Simulation summary

Calculations on SrCaGe2Se4 (space group P2/m, #10) (under biaxial strain of +1.2% in the (001) plane) with DD-r²SCANH yield a calculated Eg (direct) of 2.065 eV.
With HSE06 hybrid DFT, we obtain for SrCuPtGa2 (space group I-4m2, #119) a volume per atom of 20.1 Å³/atom.
Calculations on RbBaSrTlI6 (space group R3, #146) with optB86b-vdW (remark: doubtful: it includes the strain energy of another functional's geometry) yield a heat of formation of -1.77 eV/atom.
Calculations on NbOClBr2 (space group C2) with DD-r²SCANH yield a calculated Eg (direct) of 3.972 eV.
With SevenNet-l3i5 (machine-learned potential), we obtain for Li4HfS4 (space group I-42m) a C44 of 11.93 GPa, a Poisson's ratio from the Hill-averaged bulk and shear moduli of 0.274, a speed of sound (longitudinal, polycrystalline) of 3.902 km s⁻¹, a transverse elastic wave velocity in the polycrystal of 2.176 km s⁻¹ and a Debye temperature from elastic constants of 255.5 K.
Calculations on CaLaCd2Si2 (space group Imm2, #44) with r2SCAN meta-GGA yield a heat of formation of -0.46 eV/atom.
Calculations on Hf3Zr (space group P-6m2, #187) with HISS+SOC yield a mean density of states in a window of roughly ±0.2 eV centred on EF of 0.466 states/eV per atom and an average band velocity magnitude at EF of 5.451 10⁵ m/s.
Calculations on PNO2F6 (space group C2/m, #12) with HSE06+D3(BJ) yield a volume per atom of 12.4 Å³/atom.
Calculations on Y2AuZn (space group P4/mmm) with MACE-MPA-0 (machine-learned potential) (remark: without LO-TO splitting) yield a highest phonon wavenumber at q = 0 (without LO–TO splitting) of 139 cm⁻¹.
Calculations on ScZnAlO4 (space group R3m, #160) with r2SCAN meta-GGA yield a softest optical mode frequency at q = 0 (negative if unstable) of 111.9 cm⁻¹, a κL (⊥ c, 300 K) of 21.85 W/(m K) and an orientation-averaged phonon thermal conductivity at 300 K for isotopically pure material of 18.72 W/(m K).
Calculations on Ti3Rh2Pt (space group P4/mmm) with PET-MAD-S 1.6 (machine-learned potential) yield a C44 of 55.85 GPa, a Poisson's ratio from the Hill-averaged bulk and shear moduli of 0.387, a speed of sound (longitudinal, polycrystalline) of 4.681 km s⁻¹, a transverse elastic wave velocity in the polycrystal of 2.014 km s⁻¹ and a Debye temperature from elastic constants of 274.4 K.
Calculations on Rb2LiInF6 (space group Fm-3m, #225) with WC yield a softest optical mode frequency at q = 0 (negative if unstable) of 99.37 cm⁻¹.
Calculations on TaWAu8 (space group Cmmm, #65) with vdW-DF-cx (remark: doubtful: it includes the strain energy of another functional's geometry) yield a heat of formation of 0.03 eV/atom.
Calculations on ScAg3As2O8 (space group C2/m, #12) (at p = 8 GPa) with HSE06 hybrid DFT yield a longest Sc–X distance (X = first-shell neighbor) of 2.081 Å and a volume change of -7.136 %.
Calculations on hexagonal Pd2Ge (space group P-62m) (+3% biaxial strain in the (0001) plane, other dimensions held) with r2SCAN meta-GGA yield a mean density of states in a window of roughly ±0.2 eV centred on EF of 0.249 states/eV per atom, an E_strain of 29.33 meV/atom and a half-trace of the in-plane stress tensor (compression negative) of 9.590 GPa.
Calculations on elemental nitrogen (N) (space group C2/c, #15) with rev-vdW-DF2 yield a cell length a of 6.263 Å, a cell parameter along the b axis of 4.080 Å, a lattice constant c of 6.991 Å, a mass density of 1.101 g/cm^3, a mean nearest-neighbour (NN) spacing of 1.109 Å and a ∠(a, c) of the conventional cell of 108.8 deg. As measured, N (solid) has a density of 1.03 g/cm³ (frozen solid).
With r2SCAN meta-GGA, we obtain for SrAu2GaSn (space group I-4m2, #119) a mass density of 9.474 g/cm^3, a mean nearest-neighbour (NN) spacing of 2.870 Å, a cell length a of 4.474 Å, a lattice constant c of 11.73 Å and a mean distance between the gallium site and the 4 closest atoms of 2.725 Å.
With DFT (PBEsol), we obtain for MoSiB4 (space group Immm, #71) a softest optical mode frequency at q = 0 (negative if unstable) of -145.9 cm⁻¹.
With DFT (PBEsol), we obtain for MgPt5 (space group Cmmm, #65) (+1.5% axial strain along [100] at fixed cross-section) a softest optical mode frequency at q = 0 (negative if unstable) of 90.68 cm⁻¹.
With HSE06 hybrid DFT, we obtain for La2AgMg (space group Amm2, #38) a softest optical mode frequency at q = 0 (negative if unstable) of 69.06 cm⁻¹.
Calculations on AgHTe (space group P2_1/m, #11) (in the NaHTe lattice) with HSE06 hybrid DFT yield a calculated band gap of 1.41 eV.
With MVS, we obtain for HgZn4Se3Te2 (space group Imm2, #44) a conduction-band effective mass of 0.17 m0.
Calculations on CsRb3Se2 (space group P-4m2, #115) with DFT (PBEsol) (remark: without LO-TO splitting) yield a highest phonon wavenumber at q = 0 (without LO–TO splitting) of 107 cm⁻¹.
Calculations on Li2InAlSeS3 (space group Cm, #8) with DFT (PBEsol) yield a calculated band gap of 1.87 eV.
Calculations on Ti5Pb (space group Cmmm, #65) with PET-OMAD-S (machine-learned potential) (remark: without LO-TO splitting) yield a highest phonon wavenumber at q = 0 (without LO–TO splitting) of 249 cm⁻¹.
With rVV10, we obtain for Zr2SiAsTe2 (space group P-4m2) (remark: without LO-TO splitting) a highest phonon wavenumber at q = 0 (without LO–TO splitting) of 318 cm⁻¹.
With EAM (force field), we obtain for Al4PtNi (space group Cmmm) (remark: doubtful: it relaxed to a cell whose proportions differ from the given one's by over 8%) a G_VRH of 46.16 GPa, a Young's modulus (Voigt–Reuss–Hill average) of 124.3 GPa, a Poisson's ratio from the Hill-averaged bulk and shear moduli of 0.347, a speed of sound (longitudinal, polycrystalline) of 5.399 km s⁻¹, a transverse elastic wave velocity in the polycrystal of 2.614 km s⁻¹ and a Debye temperature from elastic constants of 356.1 K.
With r2SCAN meta-GGA, we obtain for Ru2TiMoSi4 (space group Pm, #6) a mass density of 6.945 g/cm^3, a mean nearest-neighbour (NN) spacing of 2.403 Å, a cell length a of 4.671 Å, a cell parameter along the b axis of 3.970 Å, a lattice constant c of 5.910 Å and a ∠(a, c) of the conventional cell of 90.77 deg.
With MACE-MPA-0 (machine-learned potential), we obtain for K2NaBi (space group P6_3/mmc, #194) (under biaxial strain of -1% in the (0001) plane) an E_strain of 0.929 meV/atom and a half-trace of the in-plane stress tensor (compression negative) of -0.364 GPa.
Calculations on CaZn2P2 (space group P-3m1, #164) with DD-PBE0 yield a calculated band gap of 1.37 eV.
Calculations on Si3Se4 (space group C2/m, #12) with HSE06 hybrid DFT yield a calculated band gap of 0.00 eV.
With DFT-LDA, we obtain for ScNb2B6 (space group P6/mmm, #191) a mean density of states in a window of roughly ±0.2 eV centred on EF of 0.204 states/eV per atom.